LDA gives the (100) surface of Mn2Pd3Au6 (space group C2/m) (8.6 Å film) a density of states within about 0.2 eV of the Fermi level of 0.445 states/eV per atom, a spin polarisation near the Fermi level of -23.52 % and a largest spin moment on one atom of 4.034 μB.